We ran HSE06 on WInO₄ (P2₁/c, no. 14) (remark: doubtful: it includes the strain energy of another functional's geometry) and found that its enthalpy of formation is -1.76 eV per atom.

When V₂MnSi₆ (C222, no. 21) is calculated with PBEsol, the enthalpy of formation is -0.53 eV per atom.